DFT results

Si, Tc_i, charge -1, spin 1, about Td symmetry, nucleus: Si with 4 Si at 2.31 to 2.36 Å, 4.77 Å from the atom with the most spin, mean of 4 alike by DD-PBE0 on HSE06 geometries (remark: sensitive to the k-mesh; the isotropic part lacks core polarization) => ²⁹Si Fermi contact term 5.49 MHz, anisotropic HF interaction constant b for ²⁹Si (defined by A∥ = a + 2b) 0.14 MHz